Simulation summary

Within rev-vdW-DF2, an ordered monolayer of the phosphonic acid C6H7O3P (R-PO(OH)2 → RPO3* + H2, R = phenyl) on unmodified gold (111) (coverage 3.92 molecules nm⁻², 2 per surface cell) (remark: without the herringbone reconstruction) is found to have a mean number of adsorbate–substrate bonds of 3 per molecule and a mean O_ads–Au_surf bond length of 2.14 Å.
An ordered monolayer of the thiol C6HF5S (R-SH → RS* + ½ H2, R = pentafluorophenyl) on bare RuAl(110) (3.19 molecules per nm², 2 per cell) was studied in rev-vdW-DF2 (remark: r2SCAN+rVV10's magnetism here may be an artefact), where its mean number of adsorbate–substrate bonds equals 2 per molecule and its mean S_ads–Ru_surf bond length equals 2.34 Å.
Within rev-vdW-DF2, an ordered monolayer of C6H6O (R-OH → RO* + H*, R = phenyl, H* on a surface anion) on bare α-Al2O3(1-102) (2.74 molecules per nm², 2 per cell) is found to have a mean number of adsorbate–substrate bonds of 1.5 per molecule, a mean O_ads–Al_surf bond length of 1.84 Å and a d(C_mol–Al_surf) of 2.35 Å.
An ordered monolayer of the thiol C7H8S (R-SH → RS* + ½ H2, R = benzyl) on unmodified molybdenum (110) (coverage 4.09 molecules nm⁻², 2 per surface cell) was studied in rev-vdW-DF2, where its mean number of adsorbate–substrate bonds equals 3.5 per molecule and its mean S_ads–Mo_surf bond length equals 2.54 Å.
Within rev-vdW-DF2, an ordered monolayer of the carboxylic acid C13H10O2 (R-COOH → RCOO* + ½ H2, R = biphenyl-4-yl) on unmodified rhodium (111) (coverage 4.02 molecules nm⁻², 2 per surface cell) is found to have a mean number of adsorbate–substrate bonds of 2 per molecule and a mean O_ads–Rh_surf bond length of 2.08 Å.
Within rev-vdW-DF2, an ordered monolayer of C6H6O (R-OH → RO* + H*, R = phenyl, H* on a surface anion) on bare rutile TiO2(110) (3.49 molecules per nm², 2 per cell) (remark: sensitive to the slab's thickness) is found to have a mean number of adsorbate–substrate bonds of 1 per molecule and a mean O_ads–Ti_surf bond length of 1.84 Å.
Within rev-vdW-DF2, an ordered monolayer of the thiol C6HF5S (R-SH → RS* + ½ H2, R = pentafluorophenyl) on unmodified ruthenium (0001) (coverage 2.65 molecules nm⁻², 1 per surface cell) (remark: a ring has leant over, and binds through its carbons) is found to have a mean number of adsorbate–substrate bonds of 7 per molecule, a mean C_ads–Ru_surf bond length of 2.18 Å, a d(F_mol–Ru_surf) of 2.29 Å and a mean S_ads–Ru_surf bond length of 2.52 Å.
An ordered monolayer of the amine C6H7N (R-NH2 → RNH2*, R = phenyl) on unmodified ZrO2(001) in the monoclinic phase (coverage 3.73 molecules nm⁻², 1 per surface cell) was studied in rev-vdW-DF2, where its mean number of adsorbate–substrate bonds equals 1 per molecule and its d(N_mol–Zr_surf) equals 2.43 Å.
An ordered monolayer of the amine C6H7N (R-NH2 → RNH2*, R = phenyl) on pristine (100) face of MgO (coverage 3.25 molecules nm⁻², 2 per surface cell) was studied in rev-vdW-DF2, where its mean number of adsorbate–substrate bonds equals 1 per molecule and its mean N_ads–Mg_surf bond length equals 2.33 Å.
Within rev-vdW-DF2, an ordered monolayer of the alkyne C8H6 (R-C≡CH → RCC* + ½ H2, R = phenyl) on bare Pt(111) (5 molecules per nm², 2 per cell) (remark: includes a rearrangement of the surface) is found to have a mean number of adsorbate–substrate bonds of 4.5 per molecule and a mean C_ads–Pt_surf bond length of 2.07 Å.
Within rev-vdW-DF2, an ordered monolayer of the amine C6H7N (R-NH2 → RNH2*, R = phenyl) on bare tetragonal SrTiO3(001), TiO2-ended (coverage 4.95 molecules nm⁻², 3 per surface cell) (remark: not every molecule is bonded to the surface) is found to have a mean number of adsorbate–substrate bonds of 0.67 per molecule and a mean N_ads–Ti_surf bond length of 2.26 Å.
An ordered monolayer of the thiol C2H6S (R-SH → RS* + H*, R = ethyl, H* on a surface anion) on uncovered (10-10) surface of hexagonal wurtzite-type ZnO (coverage 4.47 molecules nm⁻², 3 per surface cell) was studied in rev-vdW-DF2, where its mean number of adsorbate–substrate bonds equals 1.67 per molecule and its mean S_ads–Zn_surf bond length equals 2.41 Å.
An ordered monolayer of the phosphonic acid C2H7O3P (R-PO(OH)2 → RPO3H* + ½ H2, R = ethyl) on unmodified iridium (111) (coverage 3.93 molecules nm⁻², 1 per surface cell) was studied in rev-vdW-DF2, where its mean number of adsorbate–substrate bonds equals 2 per molecule and its mean O_ads–Ir_surf bond length equals 2.16 Å.